Simulation summary

| formula | symmetry | system | expt. | theory | surface energy [J/m2] |
|---|---|---|---|---|---|
| β-ReCl4(010) surface | - | Cl termination above Cl | - | r2SCAN+rVV10 | 0.14 |
| tetragonal GdPd2Ge2(001) surface | I4/mmm | a half layer of Gd termination above Ge | - | DFT-r2SCAN | 1.35 |
| hexagonal ScCuSi(10-10) surface | P-62m | Sc termination above Si | - | DFT-r2SCAN | 1.93 |
| orthorhombic SrSiO3(010) surface | P212121 | O termination above O | - | DFT-r2SCAN | 1.26 |
| hexagonal Hf2S(10-11) surface | P63/mmc | HfS termination above Hf | - | DFT-r2SCAN | 2.02 |
| rhombohedral LiHF2(10-14) surface | R-3m | F termination above LiH | - | DFT-r2SCAN | 0.53 |
| rock-salt SrSe | Fm-3m | (210) surface, ending in SrSe over SrSe | - | r2SCAN+rVV10 | 0.77 |
| orthorhombic Ca3Zn9Al2(100) surface | Immm | Ca3Zn9Al2 termination above Ca3Zn9Al2 | - | DFT-r2SCAN | 1.03 |
| βII-Li2MnSiO4(120) surface | - | Li termination above MnO, O and LiO | - | r2SCAN+U | 0.78 |
| beta1-Cu3Al(111) surface | Fm-3m | a half layer of Cu termination above Cu and Al | - | DFT-r2SCAN | 1.84 |
| rhombohedral Ca2Pt3O8(0001) surface | R-3m | Ca termination above 3 O | - | DFT-r2SCAN | 0.95 |
| Heusler Ni2HfAl(111) surface | - | a half layer of Al termination above Ni | - | DFT-r2SCAN | 2.25 |
| wurtzite InSb(10-10) surface | - | InSb termination above InSb | - | r2SCAN+rVV10 | 0.48 |
| CaSi3 | I4/mmm | (001) surface, ending in half a plane of Ca over Ca | - | DFT-r2SCAN | 0.89 |
| orthorhombic CrB4(110) surface | Immm | 2 B termination above Cr | - | DFT-r2SCAN | 2.44 |
| Na3GaB4O9 | P21/m | (100) surface, ending in Na over 2 O | - | DFT-r2SCAN | 0.36 |
| C14H20CuN4O12Zn | P-1 | (-111) surface, ending in H over H, O, H2O2, H and C2H | - | r2SCAN+rVV10 | 0.21 |
| cubic Ag(111) surface | Fm-3m | Ag termination above Ag | Ag (Fm-3m): mean surface energy = 1.14 J/m² (crystal-vapour) | DFT-r2SCAN | 0.91 |
| cubic YPd2Bi(100) surface | Fm-3m | a half layer of Pd termination above YBi | - | DFT-r2SCAN | 1.04 |
| Zr3AlC2 MAX phase | P63/mmc | (10-10) surface, ending in half a plane of ZrAl over ZrC | - | DFT-r2SCAN | 2.38 |
| monoclinic La5Pt2O12(11-2) surface | C2/m | O termination above PtO4, O and 5 La | - | DFT-r2SCAN | 0.86 |
| ThCr2Si2-type BaRh2As2 | I4/mmm | (103) surface, ending in Rh over As | - | DFT-r2SCAN | 0.75 |
| A15 V3Pd | Pm-3n | (100) surface, ending in half a plane of V over V2Pd | - | DFT-r2SCAN | 2.70 |
| DyMg | Pm-3m | (111) surface, ending in half a plane of Mg over Dy | - | DFT-r2SCAN | 1.18 |